First-principles data

Formula	Case	Method	Remark	l = 0 component of the spin population in the atom's PAW augmentation sphere [electrons]	p contribution to the atom's net spin in its projector augmented-wave (PAW) sphere [electrons]	d spin density integrated over the atom's PAW sphere [electrons]
melt-quenched amorphous InGaZnO4 (quench rate 3 K/ps)	In atom (neighbours O at 2.04, 2.11, 2.13, 2.15 and 2.18 Å; nearest metal Zn at 2.91 Å; 3.06 Å from the defect) at interstitial H (charge 0; as H on metal; nearest metals Zn at 1.7 Å, Zn at 1.7 Å, Ga at 2.8 Å, In at 3.1 Å and In at 3.2 Å)	r2SCAN	a learned potential made the glass; the structure isn't a minimum in HSE06; this form is never the stable one in HSE06	-0.002	-0.002	0.000